DFT results

| Crystal | Case | Method | Remark | Isotropic component of the ¹⁷⁷Hf hyperfine tensor [MHz] | Dipolar ¹⁷⁷Hf hyperfine coupling constant T (A∥ = a_iso + 2T) [MHz] |
|---|---|---|---|---|---|
| ferroelectric orthorhombic hafnium(IV) oxide | Ta_Hf–N_O, charge +1, spin 1/2, on the O site with 3 Hf at a mean 2.10 Å, about C1 symmetry, nucleus: Hf with 6 O at 2.03 to 2.24 Å and 1 N at 2.26 Å, 2.26 Å from the atom with the most spin | PBEsol on HSE06 geometries | hardly checked against measurements for such a metal; the electron may be partly the host's own; the isotropic part lacks core polarization | -14.6 | -0.20 |